{"compound": "BaCu₂GeS₃Se", "space_group": "P1", "system": "biaxial ε_∥ = +1%, (100) plane", "method": "r2SCAN meta-GGA", "a-axis lattice constant [Å]": 6.176, "cell parameter along the b axis [Å]": 6.327, "unit-cell edge length c [Å]": 6.352, "mass density [g/cc]": 4.564, "⟨d_NN⟩ [Å]": 2.390, "shortest S nearest-neighbour distance [Å]": 2.228}
{"compound": "Te5Se3O16", "space_group": "Pm", "method": "r²SCAN+D3(BJ)", "remark": "doubtful", "a-axis lattice constant [Å]": 8.175}
{"compound": "AlGaNP", "space_group": "R3m", "system": "2 GPa", "method": "r2SCAN meta-GGA", "a-axis lattice constant [Å]": 3.497, "unit-cell edge length c [Å]": 17.28, "mass density [g/cc]": 3.857, "⟨d_NN⟩ [Å]": 2.024, "shortest N nearest-neighbour distance [Å]": 1.871, "maximum first-shell bond length around nitrogen [Å]": 2.103}
{"compound": "CaIrO3-type MgO₃Si", "system": "ε_[010] = +1%, uniaxial", "observed": "unstrained MgO3Si (enstatite, orthorhombic, Pbca): density 3.2 g/cm³", "method": "r2SCAN meta-GGA", "a-axis lattice constant [Å]": 2.683, "cell parameter along the b axis [Å]": 9.171, "unit-cell edge length c [Å]": 6.637, "mass density [g/cc]": 4.083, "⟨d_NN⟩ [Å]": 1.846, "shortest Mg nearest-neighbour distance [Å]": 2.033}